## a-InGaZnO4 (low density, 5.24 g/cc), In atom (bonded to 6 O at 2.07 to 2.24 Å), quenched, defect-free, sample ID 1
HSE06 on r2SCAN geometries results
remark: such values missed their lab check, which had only other elements; a learned potential made the glass
¹¹⁵In quadrupolar coupling constant C_Q: 195 MHz